DFT results

| Crystal | Space group | Case | Method | Remark | Result |
|---|---|---|---|---|---|
| Cu vacancy on Al-terminated D513 Cu2Al3(0001) | - | outermost atoms shifted to the lowest-energy configuration found without enlarging the as-cut cell | PBEsol | the same calculation in r2SCAN missed its lab check on pure metals' adatoms; its lowest form is Al vacancy plus Al on Cu's site; a lower path may exist; this form of the face wouldn't be stable in equilibrium | Em 1.48 eV; activation energy for diffusion (formation + migration), stoichiometric crystal at 300 °C 2.21 eV; saddle-point energy relative to the unreconstructed defect 1.34 eV |
| the Al adatom on Al-terminated D022 Al3Hf(001) | - | top atoms shifted to the lowest form found in the cut's own cell | r2SCAN | this method missed its lab check on pure metals' adatoms | Em 0.80 eV; activation energy for diffusion (formation + migration), stoichiometric crystal at 300 °C 1.12 eV; migration barrier counted from the lowest metastable state on its path 0.58 eV |
| beta-silicon nitride | - | B_{i} migration, path: the lowest for long-range travel along one line, charge -1 | r2SCAN | not checked against measurements | diffusion barrier 0.86 eV |
| diffusion of the pair of substitutional O and a vacancy on N sites along the Σ3 (111)[1-10] symmetric tilt grain boundary in rock-salt TiN | - | - | r2SCAN | not checked against measurements | [1-10] migration barrier 3.09 eV; [11-2] migration barrier 3.09 eV; excess migration barrier over bulk for the easiest direction -0.32 eV; migration barrier in the easiest direction minus the bulk's, plus the segregation energy -0.54 eV |
| diffusion of the Ir vacancy in bulk CsCl-type IrAl | - | - | RPBE | not checked against measurements | migration barrier Em 4.24 eV |
| diamond-cubic germanium | - | He_{i} migration, path: the lowest for long-range travel, charge 0 | PBEsol | - | diffusion barrier 0.55 eV |
| molybdenum phosphide (MoP) | #187 | Co_{i} migration | PBEsol on r²SCAN geometries | not checked against measurements | migration barrier Em (∥ [001]) 1.89 eV; upper bound on the barrier to 3D long-range migration, Em 3.75 eV; formation energy of the highest transition state for Co migration, referenced to bulk Co 4.17 eV |
| α-gallium nitride | - | S_{i} migration, path: the lowest for long-range travel within one plane, charge 0 | HSE06 | not checked against measurements | diffusion barrier 1.28 eV |
| migration of the aluminum self-interstitial along the Σ3 (111) symmetric grain boundary ([1-10] tilt axis) in CsCl-type RuAl | - | - | PBEsol | not checked against measurements; the defect's lowest form includes an antisite, and might come apart | [1-10] migration barrier 1.74 eV; [11-2] migration barrier 1.74 eV |
| Al3Lu | Pm-3m | interstitial Al | RPBE | the same calculation in r2SCAN missed its lab check on diffusion in compounds | diffusion barrier 0.11 eV; activation energy for diffusion (formation + migration), stoichiometric crystal at 300 °C 1.74 eV |
| fcc aluminum | - | Ta–vacancy pair moving on the Al sublattice, path: the lowest for long-range travel | RPBE | - | diffusion barrier 2.05 eV |
| Al2Ca | #227 | Al vacancy (V_{Al}) | PBEsol | the same calculation in r2SCAN missed its lab check on diffusion in compounds | diffusion barrier 0.79 eV; activation energy for diffusion (formation + migration), stoichiometric crystal at 300 °C 2.09 eV |
| vacant surface lattice site on (210)-oriented fcc Rh | - | larger supercell (180 sites), unreconstructed surface | RPBE | the same calculation in r2SCAN missed its lab check on pure metals' adatoms; this ideal face wouldn't be stable in equilibrium | energy barrier to migration parallel to [001] 1.01 eV; migration barrier perpendicular to [001] 1.01 eV |
| tantalum carbide (TaC) | #225 | vacancy-mediated migration of Al, occupying the C lattice site, associated with a missing C atom | PBEsol on r²SCAN geometries | not checked against measurements; activation energies built on it missed their lab check | Em (3D) 2.34 eV; energy of the highest solute–vacancy exchange transition state above the lowest-energy solute–vacancy pair 2.20 eV |
| the Ti vacancy on Si/Ti-terminated Mn5Si3-type Ti5Si3(10-10) | - | ideal cut, lowest-energy termination | RPBE | the same calculation in r2SCAN missed its lab check on pure metals' adatoms; uses lower magnetic states in which it wasn't relaxed | energy barrier to migration parallel to [001] 0.72 eV; activation energy Q for [001] diffusion, formation plus migration, at exact stoichiometry and 300 °C 2.15 eV |
| NiAl | Pm-3m | Ag migration by the vacancy mechanism, on Ni's site, paired with a vacancy of Ni | r2SCAN | not checked against measurements; an upper bound; activation energies built on it missed their lab check | Em (3D) 2.78 eV; energy of the highest solute–vacancy exchange transition state above the lowest-energy solute–vacancy pair 2.10 eV |
| diffusion of the Al vacancy in bulk Al3Sc | - | - | r²SCAN+rVV10 | the same calculation in r2SCAN missed its lab check | migration barrier Em 1.05 eV |
| diffusion of the Co self-interstitial along the coincidence interface of B20 CoSi(001) with two sheets of graphene | - | 4 surface cells on 15 of graphene, rotated 15°, with graphene strained by 0.8% and -3% | rev-vdW-DF2 | the same calculation in r2SCAN missed its lab check; an idealized interface; not relaxed in its magnetic state; the interface was relaxed in a higher electronic state | [100] migration barrier 1.44 eV |
| c-boron arsenide | - | N_{i} migration, path: the lowest for long-range travel, charge -1 | HSE06 | not checked against measurements | diffusion barrier 1.57 eV |
| diffusion of the Sc vacancy along the coincidence interface of Al3Sc(111) with Ti(0001) | - | 1:4 surface cells in registry, relative rotation 0°, titanium strained by -1.6% and -1.6% | RPBE | the same calculation in r2SCAN missed its lab check; an idealized interface | [10-1] migration barrier 2.08 eV; [-12-1] migration barrier 2.08 eV; excess migration barrier over bulk for the easiest direction -1.16 eV; migration barrier in the easiest direction minus the bulk's, plus the segregation energy -1.14 eV |
| niobium carbide (NbC) | #225 | Mo_{i} migration | RPBE on r²SCAN geometries | not checked against measurements; the ideal crystal is unstable in this method | Em (3D) 0.30 eV; formation energy of the highest transition state for Mo migration, referenced to bulk Mo 9.38 eV |
| dititanium nitride (Ti2N) | #136 | Ta_{i} migration | RPBE on r²SCAN geometries | not checked against measurements | migration barrier Em (∥ [110]) 1.48 eV; Em (3D) 1.54 eV; formation energy of the highest transition state for Ta migration, referenced to bulk Ta 7.05 eV; relative energy of the true interstitial configuration, referenced to the most stable configuration with the atom on a host site 0.83 eV; migration barrier for purely interstitial diffusion, without occupying a host lattice site 0.71 eV |
| TiAl3 | I4/mmm | Ga migration by the vacancy mechanism, on Al's site, paired with a vacancy of Al | r2SCAN | not checked against measurements; an upper bound; activation energies built on it missed their lab check | migration energy in the (001) plane 1.03 eV; upper bound on the barrier to 3D long-range migration, Em 1.35 eV; energy of the highest solute–vacancy exchange transition state above the lowest-energy solute–vacancy pair 0.87 eV |
| the Pt adatom on Al-terminated fluorite PtAl2(111) | - | ideal cut, lowest-energy termination | r2SCAN | this method missed its lab check on pure metals' adatoms; a lower form of the defect may exist | Em 1.71 eV; activation energy for diffusion (formation + migration), stoichiometric crystal at 300 °C 2.94 eV |